Computed values

Task: estimate the DFT-PBEsol result for one Ti adatom at the A step of Ag(111), the step with a square microfacet (remark: the adatom is metastable, as it's lower once it enters or rearranges the surface).
Answer: energy at the lower step edge relative to the terrace -0.884 eV

Task: estimate the r2SCAN+rVV10 result for Hf/Pd(111) (single adatom, B step, triangular microfacet) (remark: the adatom is metastable, as it's lower once it enters or rearranges the surface; the slab's magnetism may be an artefact).
Answer: energy at the lower step edge relative to the terrace -1.434 eV

Task: estimate the RPBE result for a single Cu adatom at a close-packed step of Au(100).
Answer: energy at the lower step edge relative to the terrace -0.100 eV

Q: What does RPBE give for Cr/Rh(111) (single adatom, B step, triangular microfacet)?
A: The energy at the lower step edge relative to the terrace is -0.631 eV.

Task: estimate the r2SCAN+rVV10 result for one In adatom at the A step of Cu(111), the step with a square microfacet.
Answer: energy at the lower step edge relative to the terrace -0.596 eV

Q: What does RPBE give for Mo/Ti(0001) (single adatom, B step, triangular microfacet) (remark: the adatom is metastable, as it's lower once it enters or rearranges the surface)?
A: The energy at the lower step edge relative to the terrace is -1.036 eV.

Task: estimate the DFT-PBEsol result for a single Ir adatom at an A step (with a square microfacet) of Re(0001).
Answer: energy at the lower step edge relative to the terrace -1.322 eV

Task: estimate the DFT-PBEsol result for one Mn adatom at the A step of Os(0001), the step with a square microfacet.
Answer: energy at the lower step edge relative to the terrace -1.166 eV

Q: What does DFT-PBEsol give for one Fe adatom at the A step of Hf(0001), the step with a square microfacet (remark: functionals disagree on its spin)?
A: The energy at the lower step edge relative to the terrace is -1.107 eV.